crystal & space group & system & functional & remark & result \\
\hline
Y5Ag2In & I4/mcm & neutral Y vacancy (14-fold site), 32-atom supercell, referenced to the pure elements & MACE-MPA-0 (machine-learned potential) & - & E_f 1.3 eV \\
YZrGe & - & (100) surface slab, ~8 Å thick, indexed on the ordered crystal's axes, outermost Y replaced by La & vdW-DF3-opt1 & - & density of states within about 0.2 eV of the Fermi energy 1.055 states/eV per atom \\
NiC2O4 & P2_1/c & Pt atom occupying a Ni lattice site, site fraction 1/4 & MS1 & not the ground state & total spin moment ms of the cell 6 μB; maximum local spin moment 1.738 μB \\
Sc3SeS2 & Immm & (001)-oriented surface, 22.2 Å thick film & DFT (r2SCAN) & - & vacuum work function 3.0 eV \\
AlGaPSb & Pm & - & PET-OMAD-S (machine-learned potential) & - & enthalpy of formation -0.2 eV/atom \\
Na4TlI5 & Immm & (010)-oriented surface, 13.2 Å thick film & MS-B86bl & - & VBM depth below vacuum 5.6 eV \\
LuNiAl2 & Cmcm & (001) surface, 6.8 Å film & DFT-PBEsol & - & vacuum work function 4.0 eV \\
Nb2Mo3S7Se3 & Cm & neutral Nb-on-Mo antisite (next to 3 S and 3 Se), 45-atom supercell, referenced to the pure elements & MACE-MPA-0 (machine-learned potential) & doubtful: it includes the strain energy of another functional's geometry & E_f -0.4 eV \\